DFT results

second activated complex formed as H3PO4 splits the tin–oxygen bond of Sn(OH)3-OSn(OH)3 (a cluster mimicking SnO2) in aqueous solution, 1 further explicit water, etchant at 1 mol/L, a path on which the metal first binds the new group; at this point: H transfer by B3LYP-D4/C-PCM => Sn-O bond distance (bond to the leaving group) 2.034 Å, abs(ν_imag) 680 1/cm
the second transition state in the aqueous cleavage of the Sn-O bond of Sn(OH)F2-OSn(OH)3 (a cluster model of SnO2) by HF with H3O⁺, 3 further explicit waters, etchant at 1 mol/L, its parts already together, a path on which the metal first binds the new group; at this point: Sn-O breaks by B3LYP-D4/C-PCM => Sn-O bond distance (bond to the leaving group) 2.754 Å, abs(ν_imag) 76 1/cm
gas-phase reaction Sn(OH)Cl3 + H2O → Sn(OH)2Cl2 + HCl by ωB97X-D3(BJ) => newly formed Sn–O bond distance in product 1 1.93 Å, Mayer bond order of the new Sn-O bond in the first product 1.03, q_Hirshfeld(Sn) in product 1 0.70 e, d(H–Cl) of the new bond in the second product 1.28 Å, Mayer bond order of the new H-Cl bond in the second product 0.99
transition state in the aqueous cleavage of the Sn-O bond of Sn(OH)3-OGa(OH)2(H2O) (a cluster model of an oxide of In, Ga, Zn or Sn, such as IGZO or ITO) by acid hydrolysis with H3O⁺, 3 further explicit waters, etchant at 1 mol/L, hydrolysis; at this point: Sn-O breaks by B3LYP-D4/C-PCM => Sn-O bond distance (bond to the leaving group) 3.067 Å, abs(ν_imag) 85 1/cm